Simulation summary

CsCaSbBr6 [P312], (11-20) surface, 3.7 Å film
functional: hybrid DFT (HSE06)
average distance from each atom to its closest neighbor: 2.769 Å
geometric slab thickness excluding atomic radii: 3.624 Å
separation of the closest pair of atoms: 2.618 Å